Calculated properties

(2×1)-reconstructed Si(100) carrying one H on every dimer atom, etch step (*Ge)2(*SiH)SiF + HF(g) → (*Ge)2SiF2 + *SiH2 (HF breaking the Si-Si dimer bond; Ge in place of two of the site's Si neighbours), 1.18 nm² supercell by r2SCAN+rVV10 => Si-F distance of the newly formed bond in the product 1.59 Å, Si-H distance of the newly formed bond in the product 1.48 Å
amorphous SiO2 with 4.1 OH per nm², etch step (*O)3Si(OH) + HF(g) → (*O)3SiF + H2O(g) (HF replacing OH, with a neighbouring group of the surface as the proton's relay), at a site where one Si atom starts bonded to O at 1.59, O at 1.61, O at 1.64, O at 1.65 Å, 1.45 nm² cell by r2SCAN+rVV10 (remark: one patch of a glass that a learned potential made; one site of one small amorphous model; the surface is metastable, as it has a lower form) => Si-F distance of the newly formed bond in the product 1.58 Å, O-H distance of the newly formed bond in the product 0.96 Å
Si0.5Ge0.5(100)-(2×1), with one H on each dimer atom, etch step (*Ge)(*Si)SiF2 + HF(g) + H2O(g) → (*Si)SiF3 + *GeH + H2O(g) (HF breaking the Si-Ge back bond, with H2O as the proton's relay; once the site has reacted with 1 HF), at a site where one Si atom starts bonded to F at 1.60, F at 1.60, Si at 2.35, Ge at 2.38 Å, 1.22 nm² cell by r2SCAN+rVV10 (remark: one random arrangement of the alloy) => Si-F distance of the newly formed bond in the product 1.58 Å, Ge-H distance of the newly formed bond in the product 1.54 Å
amorphous Si3N4 with 4.3 NH2 and 4.3 NH per nm², etch step (*N)3SiF + HF(g) + HF(g) → (*N)2SiF2 + *NH + HF(g) (HF breaking the Si-N back bond, with a second HF as the proton's relay), at the Si that starts bonded to F at 1.61, N at 1.74, N at 1.74 and N at 1.75 Å, whose 1.74 Å bond breaks, 1.16 nm² cell by r2SCAN+rVV10 (remark: its edge-sharing tetrahedra may be unusually reactive; one patch of a glass that a learned potential made; one site of one small amorphous model; the surface is metastable, as it has a lower form) => product Si-F bond length (new bond) 1.59 Å, product N-H bond length (new bond) 1.02 Å